Crystal; Space group; Case; Method; Remark; Result
α-cristobalite SiO2(101) with 4.9 single Si-OH groups per nm²; -; "reaction O-GaMe2* + H2O → O-GaMe(OH)* + CH4 (co-reactant's ligand exchange; following O-H* + GaMe3 → O-GaMe2* + CH4; the grafted Ga is bonded to one O and one OH of the surface), 1.63 nm² cell"; r2SCAN+rVV10; not checked against measurements; "adsorption energy before reaction (negative if bound) -0.89 eV; reaction energy (from the separated reactants to the separated products) -0.59 eV; reaction energy (from the separated reactants to the separated products, at the best site found) -1.16 eV; reaction energy (from the separated reactants to the adsorbed products, before desorption) -0.78 eV; desorption energy of the gaseous product 0.19 eV"
wurtzite AlN; P63mc; Ge incorporated on the N sublattice, net spin 0 μB at charge +5 and 1 μB at charge +4; HISS; "one charge is never the lowest (negative U); an unsure charge correction; this method missed its lab check"; "transition level above valence band (+5/+4) 1.91 eV; transition level below conduction band (+5/+4) 4.71 eV"
amorphous In-Ga oxide (In:Ga = 1:1); -; "O atom (bonded to 3 In and 1 Ga; 2.88 Å from the defect) at an O vacancy holding one H (charge -1; as H on metal; the missing O was bonded to 3 In and 1 Ga; nearest metals Ga at 1.7 Å, In at 1.8 Å, In at 2.5 Å, Ga at 3.6 Å and Ga at 3.7 Å)"; r2SCAN; "not checked against measurements; a learned potential made the glass; metals trap two of the electrons, and in HSE06 such forms are almost never as stable as charge +1; without the cell's charged background, about 0.2 eV higher per unit of positive charge; with the core hole its sign may differ"; "initial-state O 1s binding-energy shift (relative to its element's mean in the defect-free film) -0.32 eV; initial-state O 1s binding-energy shift (relative to the same atom without the defect) -0.13 eV"
gas-phase reaction HfH3 → HfH2 + H; -; -; ωB97M-V//PBE0-D3(BJ); "not checked against measurements; spin-contaminated"; "bond dissociation enthalpy at 298 K 310.1 kJ/mol; Gibbs energy of reaction at 298 K and 1 bar 280 kJ/mol; Gibbs energy of reaction at 500 K and 1 bar 260 kJ/mol; Gibbs energy of reaction at 700 K and 1 bar 239 kJ/mol"